Computed values

## amorphous Ga-Zn oxide (Ga:Zn = 2:1), Ga atom (neighbours O at 1.81, 1.84, 1.84 and 1.89 Å; nearest metal Zn at 2.87 Å; 3.58 Å from the defect) at interstitial H (charge +1; as a hydroxyl; nearest metals Zn at 2.4 Å, Ga at 2.4 Å, Ga at 2.6 Å, Zn at 2.6 Å and Ga at 2.8 Å)
r2SCAN results
remark: such values missed their lab check; a learned potential made the glass; includes a lasting rearrangement of the glass
quadrupole interaction constant C_Q of the ⁷¹Ga nucleus: 18.5 MHz
electric field gradient asymmetry parameter: 0.12

## amorphous Ga2O3, Ga atom (bonded to 4 O; 3.59 Å from the defect) at an O vacancy with one H 2.5 Å away (charge -1; as H on metal; the missing O was bonded to 3 Ga; the metals nearest to the vacant site are Ga at 1.1 Å, Ga at 1.6 Å, Ga at 2.5 Å, Ga at 3.1 Å and Ga at 3.4 Å)
r2SCAN results
remark: such values missed their lab check; a learned potential made the glass; metals trap two of the electrons
quadrupole interaction constant C_Q of the ⁷¹Ga nucleus: 16.6 MHz
electric field gradient asymmetry parameter: 0.45

## amorphous In-Ga oxide (In:Ga = 1:5), Ga atom (bonded to 4 O; 3.07 Å from the defect) at an O vacancy holding one H (charge +1; as H on metal; the missing O was bonded to 3 Ga; nearest metals Ga at 1.9 Å, Ga at 2.1 Å, Ga at 2.4 Å, Ga at 3.4 Å and Ga at 3.6 Å)
r2SCAN results
remark: such values missed their lab check; a learned potential made the glass; includes a lasting rearrangement of the glass; the sign means little, as η is near 1
quadrupole interaction constant C_Q of the ⁷¹Ga nucleus: 11.4 MHz
electric field gradient asymmetry parameter: 0.91

## amorphous In-Ga oxide (In:Ga = 1:2), Ga atom (bonded to 4 O; 3.61 Å from the defect) at an O vacancy holding one H (charge -1; as H on metal; the missing O was bonded to 3 Ga; nearest metals Ga at 1.9 Å, Ga at 2.1 Å, Ga at 2.4 Å, Ga at 2.7 Å and Ga at 3.4 Å)
LAK on r2SCAN geometries results
remark: such values missed their lab check; a learned potential made the glass; it may ionize in a larger cell; metals trap two of the electrons, and in HSE06 such forms are almost never as stable as charge +1; the sign means little, as η is near 1
quadrupole interaction constant C_Q of the ⁷¹Ga nucleus: -28.5 MHz

## amorphous Ga-Zn oxide (Ga:Zn = 5:1), Ga atom (bonded to 5 O; 3.70 Å from the defect) at an O vacancy holding two H (charge 0; as two H on metals; the missing O was bonded to 3 Ga; nearest metals Ga at 1.7 Å, Ga at 1.9 Å, Ga at 2.1 Å, Zn at 2.9 Å and Ga at 3.0 Å)
r2SCAN results
remark: such values missed their lab check; a learned potential made the glass
quadrupole interaction constant C_Q of the ⁷¹Ga nucleus: -16.1 MHz
electric field gradient asymmetry parameter: 0.65

## amorphous In-Ga-Zn oxide (In:Ga:Zn = 1:4:1), Ga atom (bonded to 4 O; 3.74 Å from the defect) at an O vacancy holding one H (charge -1; as H on metal; the missing O was bonded to 1 In and 3 Ga; nearest metals Ga at 1.8 Å, Ga at 2.0 Å, In at 2.5 Å, Ga at 2.5 Å and Ga at 3.1 Å)
HSE06 on r2SCAN geometries results
remark: such values missed their lab check; a learned potential made the glass; metals trap two of the electrons, and in HSE06 such forms are almost never as stable as charge +1
quadrupole interaction constant C_Q of the ⁷¹Ga nucleus: 24.1 MHz

## amorphous Ga-Zn mixed oxide with a molar Ga-to-Zn ratio of 1:1, Ga atom (bonded to 4 O at 1.84 to 1.86 Å), defect-free, melt-quenched sample 6
HSE06 on r2SCAN geometries results
remark: such values missed their lab check; a learned potential made the glass
quadrupole interaction constant C_Q of the ⁷¹Ga nucleus: 13.6 MHz

## a-In–Ga–Zn–O with cation ratio In:Ga:Zn = 2:3:1, Ga atom (bonded to 5 O; 2.54 Å from the defect) at an O vacancy holding one H (charge +1; as H on metal; the missing O was bonded to 2 In and 2 Ga; nearest metals Ga at 1.9 Å, In at 2.3 Å, Ga at 2.5 Å, In at 2.8 Å and Ga at 3.6 Å)
HSE06 on r2SCAN geometries results
remark: such values missed their lab check; a learned potential made the glass
quadrupole interaction constant C_Q of the ⁷¹Ga nucleus: 24.7 MHz